Simulation summary

Q: What does r2SCAN meta-GGA give for SrMnO3 in Pm-3m, no. 221 (remark: not the ground state)?
A: The net magnetic moment μ is 0.6 μB/atom.